Within an optimally tuned hybrid (PBE-based, with a spin-orbit correction), orthorhombic indium monosulfide is found to have an offset of the lowest direct gap above the band gap, calculated with the optimally tuned hybrid of 0.56 eV.
Within DFT (r2SCAN), the (111) facet of Sn$_{3}$Ti (P4$_{2}$/mnm, tetragonal) (remark: on (111), next to Ti) is found to have an energy barrier for NH$_{3}$ dissociation from the molecularly adsorbed state (r²SCAN) of 1.01 eV, a r²SCAN transition state energy for dissociative chemisorption of NH$_{3}$ of -0.26 eV and a r2SCAN dissociative adsorption energy of NH$_{3}$ (adjacent fragments) of -0.94 eV.
Within hybrid DFT (HSE06), Al$_{5}$Cu$_{2}$Li$_{3}$Se$_{4}$S$_{6}$ (C222, orthorhombic) is found to have a cell volume per atom of 20.4 A^3/atom.
GaZn$_{7}$Cu$_{16}$BiGe$_{7}$S$_{32}$ (P1, triclinic) was studied in r2SCANh, where its net spin moment equals 0.00 μB per atom.
BiMgK (P4/nmm, tetragonal) was studied in DFT (r2SCAN), where its D$_{calc}$ equals 4.48 g/cm^3, its energy above the convex hull of competing phases equals -148 meV atom⁻¹ and its atomisation energy per atom equals 2.24 eV/atom.
Within DFT (r2SCAN), the (101) facet of GaPt$_{2}$Si (Pmn2$_{1}$, orthorhombic) is found to have a meta-GGA (r2SCAN) adsorption energy for *H of -0.75 eV, a r2SCAN E$_{ad}$(CO) of -0.86 eV and an atomic hydrogen adsorption energy minus CO adsorption energy from the r²SCAN meta-GGA of 0.12 eV.
SrBaAs (R$\bar{3}$m, rhombohedral) was studied in rev-vdW-DF2, where its D$_{calc}$ equals 3.55 g/cm^3, its energy above the convex hull of competing phases equals 97 meV atom⁻¹ and its D(E$_{F}$) equals 0.61 per eV per atom.
Sn$_{5}$AgPt$_{4}$ (Cmcm, orthorhombic) was studied in DFT (r2SCAN), where its shear elastic modulus equals 41 GPa and its modulus of elasticity in tension equals 111 GPa.
Within r2SCAN+U, V$_{3}$(PO$_{4}$)$_{2}$ (vanadium(II) phosphate) (P4$_{3}$32, cubic) is found to have a net spin moment of 0.00 μB per atom.
Al$_{4}$Ga$_{2}$O$_{9}$ (P3c1, trigonal) was studied in hybrid DFT (HSE06), where its calculated E$_{gap}$ equals 6.54 eV.
Within DFT (r2SCAN), IrB$_{2}$H (P2/c, monoclinic) is found to have a shear elastic modulus of 33 GPa and a modulus of elasticity in tension of 82 GPa.
Ti$_{7}$C$_{6}$ (R$\bar{3}$m, rhombohedral) was studied in DFT (r2SCAN), where its calculated E$_{gap}$ equals 0.00 eV.
B1 yttrium phosphide was studied in DFT (r2SCAN), where its ΔH$_{f}$ equals -1.87 eV/atom. Measurements on YP (Fm-3m) find a formation enthalpy of -73.7 kcal/mol (NaCl type).
Within DFT (r2SCAN), Mn5B2As (I4/mcm) is found to have a D$_{calc}$ of 7.24 g/cm^3, an atomisation energy per atom of 4.22 eV/atom and a D(E$_{F}$) of 0.605 per eV per atom.
The (0001) facet of GeNF (P$\bar{3}$m1, trigonal) was studied in HSE06, as a correction to r2SCAN+rVV10, where its ionisation potential at the HSE06 level equals 11.70 eV and its EA (HSE06) equals 10.02 eV.
SrCoAl4 (Pmma) was studied in DFT (r2SCAN), where its D$_{calc}$ equals 3.74 g/cm^3, its energy above the convex hull of competing phases equals 26 meV atom⁻¹, its atomisation energy per atom equals 3.84 eV/atom and its D(E$_{F}$) equals 0.36 per eV per atom.
ordered Hf$_{0.5}$Zr$_{0.5}$Ni (Pmc2$_{1}$, orthorhombic) was studied in DFT (r2SCAN), where its D$_{calc}$ equals 9.86 g/cm^3, its energy above the convex hull of competing phases equals 14 meV atom⁻¹, its atomisation energy per atom equals 5.80 eV/atom and its D(E$_{F}$) equals 0.59 per eV per atom.
Within r2SCAN+rVV10, Na2Ba(O2)(SO4) (Cmc21) is found to have a cell volume per atom of 14.0 A^3/atom.
Within DFT (r2SCAN), the (211) facet of AlWCo$_{2}$ (Fm$\bar{3}$m, cubic) is found to have a work function of 4.40 eV.
Within DFT (r2SCAN), W$_{4}$Nb$_{9}$NaS$_{2}$ (P4/mmm, tetragonal) is found to have a ΔH$_{f}$ of -0.31 eV/atom.
Within DFT (r2SCAN), the (110) facet of LiCs$_{3}$Ge$_{4}$O$_{10}$ (P$\bar{4}$2$_{1}$m, tetragonal) is found to have a surface formation energy of 0.45 J m⁻².
Within r2SCAN+rVV10, Sb2TeSe3 (P21/m) is found to have a B$_{0}$ of 25 GPa.
Pb$_{6}$Au$_{3}$K (P2$_{1}$/m, monoclinic) was studied in DFT (r2SCAN), where its D$_{calc}$ equals 11.06 g/cm^3, its energy above the convex hull of competing phases equals 2 meV atom⁻¹, its atomisation energy per atom equals 2.96 eV/atom and its D(E$_{F}$) equals 0.34 per eV per atom.
The (130) facet of Ba$_{2}$BiO$_{6}$P (Cmc2$_{1}$, orthorhombic) was studied in DFT (r2SCAN), where its surface formation energy equals 0.38 J m⁻².
Within DFT (r2SCAN), La4CuAu2As8 (P1) is found to have a cell volume per atom of 23.5 A^3/atom.
Within DFT (r2SCAN), Al$_{2}$Cd$_{2}$O$_{5}$ (Ima2, orthorhombic) is found to have a D$_{calc}$ of 5.98 g/cm^3, an energy above the convex hull of competing phases of 64 meV atom⁻¹ and an atomisation energy per atom of 4.95 eV/atom.
Within r2SCAN+rVV10, InBiCs$_{2}$S$_{4}$ (P2/c, monoclinic) is found to have a B$_{0}$ of 46 GPa.
Within DFT (r2SCAN), the (0001) surface of V2Pt2C (P-3m1) is found to have a surface formation energy of 1.24 J m⁻².
Within r2SCAN+rVV10, the (001) surface of Ti2Sn2WMoO14 (P-1) is found to have an ionization potential (semilocal DFT) of 8.83 eV and an electron affinity χ from a semilocal functional of 6.82 eV.
Within DFT (r2SCAN), Tc$_{2}$TaTi (Fm$\bar{3}$m, cubic) is found to have a shear elastic modulus of 106 GPa and a modulus of elasticity in tension of 279 GPa.
The (20$\bar{2}$1) facet of Ir$_{3}$TbB$_{2}$ (P6/mmm, hexagonal) was studied in DFT (r2SCAN), where its surface formation energy equals 2.04 J m⁻².
Within hybrid DFT (HSE06), TiRa$_{4}$O$_{6}$ (Cmcm, orthorhombic) is found to have a calculated E$_{gap}$ of 3.53 eV.